Simulation summary

Crystal & Space group & System & Theory & Remark & Result \\
\hline
m-HfO2 & - & Mg_Hf–Li_i pair, charge 0, spin 1/2, about C1 symmetry, nucleus: O with 3 Hf at 2.03 to 2.15 Å, 2.83 Å from the atom with the most spin & HSE & this charge is never the stable one & isotropic ¹⁷O hyperfine constant A_iso -6.00 MHz; electron–nuclear dipolar coupling constant T for ¹⁷O (A∥ = A_iso + 2T) -6.46 MHz; CQ(¹⁷O) -1.02 MHz; ηQ 0.49; spin-up minus spin-down electron count in the atom's Voronoi cell 0.035 electrons; integrated s spin density inside the atomic PAW sphere 0.001 electrons \\
α-Al2O3 & R-3c & Ga_Al–V_Al pair, charge -2, spin 1/2, about C1 symmetry, nucleus: O with 3 Al at 1.86 to 2.00 Å, with the most spin & PBEsol on HSE06 geometries & - & isotropic ¹⁷O hyperfine constant A_iso -24.7 MHz; electron–nuclear dipolar coupling constant T for ¹⁷O (A∥ = A_iso + 2T) -84.1 MHz; CQ(¹⁷O) -7.61 MHz; spin-up minus spin-down electron count in the atom's Voronoi cell 0.548 electrons \\
baddeleyite (ZrO2) & - & La_Zr–La_Zr pair, charge -1, spin 1/2, about C1 symmetry, nucleus: O with 2 Zr at 2.18 Å and 1 La at 2.54 Å, with the most spin & PBEsol on HSE06 geometries & this charge is never the stable one & isotropic ¹⁷O hyperfine constant A_iso -23.5 MHz; electron–nuclear dipolar coupling constant T for ¹⁷O (A∥ = A_iso + 2T) -86.8 MHz; CQ(¹⁷O) -9.55 MHz; spin-up minus spin-down electron count in the atom's Voronoi cell 0.591 electrons \\
ZrHfO4 & Pc & C_O–Ti_Hf pair, polar orthorhombic phase, Hf and Zr in alternate (001) planes, charge -1, spin 1/2, on the O site with 2 Hf and 1 Zr at a mean 2.11 Å, about C1 symmetry, nucleus: O with 2 Hf at 2.04 to 2.15 Å and 1 Zr at 2.15 Å, 2.72 Å from the atom with the most spin & PBEsol on HSE06 geometries & this charge is never the stable one & isotropic ¹⁷O hyperfine constant A_iso -14.4 MHz; electron–nuclear dipolar coupling constant T for ¹⁷O (A∥ = A_iso + 2T) -7.09 MHz; CQ(¹⁷O) 1.39 MHz; spin-up minus spin-down electron count in the atom's Voronoi cell 0.048 electrons \\